DFT results

Task: estimate the LAK result for the potassium lithium gallium antimonide KLiGa2Sb2 (P3m1).
Answer: calculated excess of the least direct gap over the band gap in LAK 0.18 eV